Au4 Mn1 Zn2 (space group #139) was studied in DFT (r2SCAN), where its largest sphere-integrated spin magnetic moment equals 4.12 μB.
V2Ni3Rh4 (space group C2/m) was studied in DFT (r2SCAN), where its vanadium site moment equals -0.40 μB.
Within DFT (r2SCAN), O4 Si1 Sm2 Te1 (space group #57) is found to have an enthalpy of formation of -3.2 eV per atom.
Within DFT (r2SCAN), Co8 Ga1 (space group #139) is found to have a saturation magnetisation μ_0M_s of 1.63 T and a spin polarization at EF of -52 %.
Pd3 Ti1 Zr2 (space group #65) was studied in DFT (r2SCAN), where its real part ε1 of the complex permittivity for 633 nm light equals -5.6 and its Im(ε) at 633 nm equals 14.
Co3 Hf1 Sc2 (space group #123) was studied in DFT (r2SCAN), where its Sc 3d contribution to N(EF) in states per eV per Sc atom equals 0.29, its Hf 5d contribution to N(EF) in states per eV per Hf atom equals 0.35 and its Co 3d contribution to N(EF) in states per eV per Co atom equals 0.15.
Lu(OH)2Br (space group Pnma) was studied in r2SCAN+rVV10, where its V/N equals 12 A^3/atom.
Ag1 O5 Se1 V1 (space group #57) was studied in DFT (r2SCAN), where its hole effective mass along the a axis equals 1.1 mₑ, its mh* along c equals 14 mₑ and its mh* along b equals 35 mₑ.